First-principles data

Calculations on B₄P₃As in No. 121 (-1% axial strain in the [001] direction) with DFT (PBEsol) yield a mean lateral strain ε_lat of 0.202 %. With rev-vdW-DF2, we obtain for TiCo₄Ni in No. 216 a DOS within ~0.2 eV of E_F of 1.614 states/eV per atom, an electron spin polarization in an energy window around E_F of -69.70 % and a maximum atom-resolved spin moment of 1.300 μ_B. With MACE-MPA-0 (machine-learned potential), we obtain for Y₆Ga₂O in No. 225 a G_VRH of 31.43 GPa, a Young's modulus E in the Hill approximation of 80.91 GPa, a C11 of 99.34 GPa, a C12 of 45.36 GPa, a C44 of 34.80 GPa and a Voigt-Reuss-Hill Poisson ratio ν_VRH of 0.287. With r2SCAN meta-GGA, we obtain for O'3-NaNiO₂ in No. 12 (biaxially strained by -0.75% in the (001) plane) a largest Na–ligand distance in the first coordination shell of 2.334 Å and an out-of-plane strain ε_⊥ for the (001) orientation of 0.486 %. Calculations on Mg₂HfAsO₆ in No. 146 with rMS-RPBEl (remark: doubtful: the average over energy may be far from the value at the Fermi level itself, and can even change the other way) yield a DOS within ~0.2 eV of E_F of 0.376 states/eV per atom. Calculations on VTiNbS₆ in No. 8 with r2SCAN+D3(BJ) (remark: doubtful: it includes the strain energy of another functional's geometry) yield a formation energy per atom of -1.25 eV per atom. Calculations on Cd₄MgHgBe₂Te₈ in No. 44 (sheared by +3.6% between the [001] and [010] axes) with HSE06 hybrid DFT yield an electron band mass of 0.13 m0. With DFT (PBEsol), we obtain for Mg₂Pd₅Ag₃Au₂ in No. 8 (at p = 5 GPa) a DOS within ~0.4 eV of E_F of 0.366 states/eV per atom. With MACE-MPA-0 (machine-learned potential), we obtain for HfZrZnCuSn₄ in No. 25 a volume per atom of 20.6 Å3/atom. Calculations on Al7PSb6 in I-4m2 with mBEEF yield an electron band mass of 0.29 m0. Calculations on Sr6SnSiNF in F-43m with r2SCAN meta-GGA (remark: doubtful: the gap is so narrow that the bands may be inverted) yield an electron band mass of 0.06 m0. With DFT-LDA, we obtain for NaAuC₂ in No. 123 a calculated smallest direct gap of 1.403 eV. With DFT (PBEsol), we obtain for MgLuCu₂ in No. 225 a formation energy per atom of -0.17 eV per atom. With HSE06 hybrid DFT, we obtain for Mg₂HfZrN₄ in No. 10 (biaxially strained by -1% in the (001) plane) a calculated smallest direct gap of 2.039 eV, a directional harmonic mean hole mass ⟨1/m_h*⟩⁻¹ of 0.471 m0, an E_strained − E_unstrained of 3.442 meV atom⁻¹ and an avg. in-plane stress (+ = tension) of -4.973 GPa. Calculations on Sr3Ca3As4N2 in P-62m with r2SCAN meta-GGA yield a directional harmonic mean hole mass ⟨1/m_h*⟩⁻¹ of 0.666 m0. Calculations on TaRuNi₄ in No. 216 with DFT (PBEsol) yield a lowest Γ-point phonon frequency excluding acoustic modes (imaginary reported as negative) of 108.6 cm^-1.